Simulation summary

## Li₂BeSi [#216]
PBEsol results
remark: doubtful
mean electronic relative permittivity: 18.45
long-wavelength refractive index (mean over directions): 4.295